{"compound": "Sc3IrO", "space_group": "Cmcm, No. 63", "method": "DFT-r2SCAN", "bulk modulus [GPa]": 132}
{"compound": "In5P3Te3", "space_group": "Cm", "system": "(010) surface", "method": "r2SCAN+rVV10", "surface energy [J/m2]": 0.61}
{"compound": "HfTiC2", "space_group": "R-3m", "system": "(10-14) surface", "method": "RPBE", "remark": "on (10−14), next to C and Hf", "energy of N2's fragments side by side in RPBE [eV]": -0.21}
{"compound": "Ba16Mn7VO32", "space_group": "Cm, No. 8", "method": "r2SCANh", "energy of formation [eV/atom]": -2.68}